First-principles data

Calculations on Ba<sub>6</sub>Bi<sub>5</sub>Sb<sub>4</sub> (Immm) with r2SCAN+rVV10 yield a mean atomic volume of 37.2 A^3/atom.
With HSE06, we obtain for RbMnAs (P4/nmm) a theoretical minimum direct band gap of 1.71 eV.
With an optimally tuned hybrid (PBE-based), we obtain for NaTlF<sub>4</sub> (I4<sub>1</sub>/amd) a tuned fraction of short-range exact exchange of 35.4 % and a spread of the Wannier function used for tuning of 2.04 Å².
With RPBE, we obtain for TaNbB<sub>4</sub> (Pmmm) (compare: mixture) a V<sub>0</sub> (RPBE) of 9.38 A^3/atom and a RPBE enthalpy of formation ΔH<sub>f</sub> at 0 K of -0.678 eV atom⁻¹.
Calculations on cubic KMnCl<sub>3</sub> with r2SCAN+U+rVV10 yield a max. atomic moment of 4.43 μB, a magnetisation μ<sub>0M</sub> of 0.00 T and an energy of the lowest non-ferromagnetic order relative to the ferromagnetic state of -49 meV per magnetic atom. Experimentally, KMnCl3 (α, Pnma) has an ordered moment of 4.6 μB (for Mn).
Calculations on BrCl (Aem2) with r2SCAN yield a crystal density of 3.13 g/cc, an energy above the convex hull of competing phases of 20 meV/atom and an E<sub>coh</sub> of 1.38 eV atom⁻¹.
Calculations on CsBiSe<sub>2</sub> (R-3m) with r2SCAN+rVV10 yield a mean atomic volume of 33.5 A^3/atom.
Calculations on Cs2BiReO6 (P3m1) with r2SCAN yield a net spin moment of 0.00 μB/atom.